KTP-type AsKO₅Sn was studied in a learned potential, on slabs that it relaxed and DFT didn't, where its ⟨γ⟩_Wulff (MLIP-relaxed slabs, not DFT-relaxed) equals 1.05 J/m^2, its area fraction of the dominant facet family in the Wulff shape (MLIP-relaxed slabs, no DFT relaxation) equals 44 %, its equilibrium morphology flatness from MLFF-optimised slabs without DFT re-optimisation equals 1.11, its elongation of the Wulff polyhedron based on surface slabs relaxed by a machine-learned force field instead of DFT equals 1.01 and its sphericity of the equilibrium crystal shape from slabs relaxed with a machine-learning potential rather than DFT equals 0.909.
The (110) surface of Nb3Al2C (P4132) was studied in r2SCAN, where its E_ads(F) from r2SCAN equals -2.44 eV.